First-principles data

LDA predicts that an ultrathin sheet of AuTlBr4 in No. 12 (layer number N = 1) has an electron affinity of 5.59 eV.
PBEsol+SOC predicts that a sheet of CrCl3 has an electron affinity of 4.72 eV.
r2SCAN predicts that the (100) ordered Cd0.5Hg0.5Te surface in No. 62 (11.6 Å slab) has an electron affinity of 4.27 eV.
PBEsol predicts that the (010) MgBe2Se3 surface in No. 9 (5.8 Å slab) has an electron affinity of 3.37 eV.
HISS predicts that the (110) Sr2Mn2SnO8 surface in No. 12 (15.5 Å slab) has an electron affinity of 3.01 eV.
r2SCAN predicts that the (10-10) surface of Cd3SSeTe in P63mc (7.5 Å film) has an electron affinity of 4.10 eV.
HISS gives a sheet of SbAsO3 an electron affinity of 1.27 eV.
mBEEF predicts that the (110) Cs2TlRuF6 surface in No. 225 (13.0 Å slab) has an electron affinity of 3.72 eV.
r2SCAN+D4 predicts that the (100) surface of Al5P2As3 in C2 (13.3 Å film) has an electron affinity of 4.54 eV.
r2SCAN+D3(BJ) predicts that an ultrathin sheet of Bi4Sb2SeTe8 in No. 8 (2L) (remark: doubtful) has an electron affinity of 4.52 eV.
rVV10 gives an ultrathin sheet of CaGe2As2 in No. 166 (3L) an electron affinity of 3.97 eV.
HISS gives the (100) Ba2ThS6 surface in No. 137 (8.2 Å slab) an electron affinity of 2.97 eV.